{"formula": "O4TaTl3", "sg": "Pmn2_1", "xc": "HSE06", "net moment [μB/atom]": 0.00}
{"formula": "C2Mo3W", "sg": "Pc", "xc": "r2SCAN", "net moment [μB/atom]": 0.00}
{"formula": "Cu5Gd3", "sg": "Cmcm", "xc": "r2SCAN", "remark": "the magnetic order is undecided", "net moment [μB/atom]": 0.00}
{"formula": "Ba2PdPt", "sg": "P2_1/m", "xc": "r2SCAN", "net moment [μB/atom]": 0.00}
{"formula": "KP3Pa2", "sg": "P-3m1", "xc": "r2SCAN", "remark": "the magnetic order is undecided", "net moment [μB/atom]": 0.04}
{"formula": "Al2LuO6Sc", "sg": "Pmc2_1", "xc": "r2SCAN", "net moment [μB/atom]": 0.00}
{"formula": "AsCa2Li2Sb", "sg": "Pmc2_1", "xc": "r2SCAN+rVV10", "net moment [μB/atom]": 0.00}
{"formula": "NdNiSi", "sg": "P4/nmm", "xc": "r2SCAN+rVV10", "remark": "4f moments left out", "net moment [μB/atom]": 0.00}
{"formula": "Hf2ReZn", "sg": "Fm-3m", "xc": "PBEsol", "net moment [μB/atom]": 0.00}
{"formula": "Na2O6TeZr", "sg": "R3", "xc": "r2SCAN", "net moment [μB/atom]": 0.00}
{"formula": "BaCsO4V", "sg": "Pnma", "xc": "r2SCAN", "net moment [μB/atom]": 0.00}
{"formula": "C14Sc3Ti13", "sg": "Pm-3m", "xc": "r2SCAN", "net moment [μB/atom]": 0.00}
{"formula": "N5Sc3Zn3", "sg": "P6_3/mmc", "xc": "r2SCAN", "net moment [μB/atom]": 0.00}
{"formula": "C2TiV", "sg": "P4/nmm", "xc": "r2SCAN", "net moment [μB/atom]": 0.00}
{"formula": "RaSe3Si", "sg": "Pnma", "xc": "r2SCAN", "net moment [μB/atom]": 0.00}
{"formula": "Hg3Mg8ReTe12", "sg": "P1", "xc": "r2SCAN+rVV10", "net moment [μB/atom]": 0.00}